First-principles data

a-Si3N4 slab terminated by NH2 (4.3 nm⁻²) and NH (4.3 nm⁻²), (cyclopentadienyl)tris(dimethylamido)hafnium adsorbed on a full inhibitor layer of butylamine (bound by BuNH2 → C4H11N*; 1.7 per nm²), supercell area of 1.16 nm² | transition-state theory on HSE06-D3(BJ)//r²SCAN+rVV10 (remark: not checked against measurements; one patch of a glass that a learned potential made; the slab has a lower form; with estimated vibrations) | Arrhenius activation energy of molecular desorption (250 °C): 0.98 eV | log10 of the rate constant of molecular desorption in s⁻¹ (150 °C): 7.4 | log10 of the rate constant of molecular desorption in s⁻¹ (250 °C): 9.6 | log10 of the rate constant of molecular desorption in s⁻¹ (350 °C): 11.1
amorphous Al2O3 with 7.2×10¹⁴ OH/cm², MoO2Cl2 adsorbed on a full inhibitor layer of trichloro(propyl)silane (bound by Si(nPr)Cl3 + H* → SiC3H7Cl2* + HCl; 2.7 per nm²), less one molecule per cell,, supercell area of 1.11 nm² | transition-state theory on r²SCAN+rVV10 (remark: not checked against measurements; one patch of a glass that a learned potential made; the slab has a lower form; with estimated vibrations) | Arrhenius activation energy of molecular desorption (400 °C): 1.14 eV | log10 of the prefactor of molecular desorption in s⁻¹ (400 °C): 18.3 | log10 of the rate constant of molecular desorption in s⁻¹ (250 °C): 7.4 | log10 of the rate constant of molecular desorption in s⁻¹ (400 °C): 9.8 | log10 of the rate constant of molecular desorption in s⁻¹ (550 °C): 11.4
bare TiN(100), tetrakis(dimethylamido)zirconium adsorbed on a full inhibitor layer of acetic acid (bound by AcOH → C2H3O2* + ½ H2; 5.6 per nm²), less one molecule per cell,, 1.78 nm² cell | transition-state theory on optB88-vdW//r²SCAN+rVV10 (remark: not checked against measurements; its electronic state is in doubt; with estimated vibrations) | Arrhenius activation energy of molecular desorption (250 °C): 1.31 eV | log10 of the rate constant of molecular desorption in s⁻¹ (150 °C): 3.4 | log10 of the rate constant of molecular desorption in s⁻¹ (250 °C): 6.4 | log10 of the rate constant of molecular desorption in s⁻¹ (350 °C): 8.4
bare W(110) slab, Mo(C6H6)2 adsorbed on a full inhibitor layer of bis(dimethylamino)dimethylsilane (bound by SiMe2(NMe2)2 → SiC4H12N* + C2H6N*; 1.3 per nm²), less one molecule per cell,, supercell area of 1.48 nm² | transition-state theory on optB88-vdW//r²SCAN+rVV10 (remark: not checked against measurements; a structure isn't fully relaxed; with estimated vibrations) | Arrhenius activation energy of molecular desorption (250 °C): 3.51 eV | log10 of the rate constant of molecular desorption in s⁻¹ (150 °C): -24.3 | log10 of the rate constant of molecular desorption in s⁻¹ (250 °C): -16.2 | log10 of the rate constant of molecular desorption in s⁻¹ (350 °C): -10.8
bare Mo(110) slab, tricarbonyl(trimethylenemethane)ruthenium adsorbed on a full inhibitor layer of trimethoxy(propyl)silane (bound by Si(nPr)(OMe)3 → SiC5H13O2* + CH2O* + ½ H2; 2.0 per nm²), supercell area of 1.54 nm² | transition-state theory on r²SCAN+rVV10 (remark: not checked against measurements; with estimated vibrations) | Arrhenius activation energy of molecular desorption (250 °C): 0.57 eV | log10 of the prefactor of molecular desorption in s⁻¹ (250 °C): 17.6 | log10 of the rate constant of molecular desorption in s⁻¹ (150 °C): 10.7 | log10 of the rate constant of molecular desorption in s⁻¹ (250 °C): 12.0 | log10 of the rate constant of molecular desorption in s⁻¹ (350 °C): 12.9
α-cristobalite SiO2(101) with 4.9 Si-H per nm², MoOCl4 adsorbed, 1.63 nm² cell | transition-state theory on optB88-vdW//r²SCAN+rVV10 (remark: not checked against measurements) | Arrhenius activation energy of molecular desorption (250 °C): 0.51 eV | log10 of the rate constant of molecular desorption in s⁻¹ (150 °C): 10.6 | log10 of the rate constant of molecular desorption in s⁻¹ (250 °C): 11.8 | log10 of the rate constant of molecular desorption in s⁻¹ (350 °C): 12.6 | log10 of the rate constant of molecular desorption in s⁻¹ (450 °C): 13.1
bare Ru(0001) slab, tetrakis(dimethylamido)hafnium adsorbed on a full inhibitor layer of trimethoxy(propyl)silane (bound by Si(nPr)(OMe)3 → SiC6H15O3* + ½ H2; 1.9 per nm²), less one molecule per cell,, supercell area of 1.57 nm² | transition-state theory on optB88-vdW//r²SCAN+rVV10 (remark: not checked against measurements; with estimated vibrations) | Arrhenius activation energy of molecular desorption (250 °C): 1.70 eV | log10 of the rate constant of molecular desorption in s⁻¹ (150 °C): 3.3 | log10 of the rate constant of molecular desorption in s⁻¹ (250 °C): 7.2 | log10 of the rate constant of molecular desorption in s⁻¹ (350 °C): 9.8
Cu2O(100) with a bridging OH density of 5.6 nm⁻², as a model of the native oxide on Cu, bis(cyclopentadienyl)dihydridomolybdenum adsorbed, supercell area of 1.43 nm² | transition-state theory on optB88-vdW//r²SCAN+rVV10 (remark: not checked against measurements) | Arrhenius activation energy of molecular desorption (250 °C): 0.95 eV | log10 of the rate constant of molecular desorption in s⁻¹ (150 °C): 5.7 | log10 of the rate constant of molecular desorption in s⁻¹ (250 °C): 7.9 | log10 of the rate constant of molecular desorption in s⁻¹ (350 °C): 9.4 | log10 of the rate constant of molecular desorption in s⁻¹ (450 °C): 10.4
bare Si0.5Ge0.5(100), with buckled dimers (p(2×2)), AsH3 adsorbed, 1.22 nm² cell | transition-state theory on HSE06-D3(BJ)//r²SCAN+rVV10 (remark: not checked against measurements; one random arrangement of the alloy) | Arrhenius activation energy of molecular desorption (250 °C): 1.04 eV | log10 of the rate constant of molecular desorption in s⁻¹ (150 °C): 3.2 | log10 of the rate constant of molecular desorption in s⁻¹ (250 °C): 5.6 | log10 of the rate constant of molecular desorption in s⁻¹ (350 °C): 7.1 | log10 of the rate constant of molecular desorption in s⁻¹ (450 °C): 8.3
amorphous HfO2 with 6.7×10¹⁴ OH/cm², tetrakis(dimethylamido)hafnium adsorbed on a full inhibitor layer of butylphosphonic acid (bound by BuPO3H2 + OH* → PC4H10O3* + H2O; 3.3 per nm²), less one molecule per cell,, supercell area of 1.19 nm² | transition-state theory on rev-vdW-DF2//r²SCAN+rVV10 (remark: not checked against measurements; one patch of a glass that a learned potential made; with estimated vibrations) | Arrhenius activation energy of molecular desorption (250 °C): 0.86 eV | log10 of the rate constant of molecular desorption in s⁻¹ (150 °C): 8.8 | log10 of the rate constant of molecular desorption in s⁻¹ (250 °C): 10.8 | log10 of the rate constant of molecular desorption in s⁻¹ (350 °C): 12.1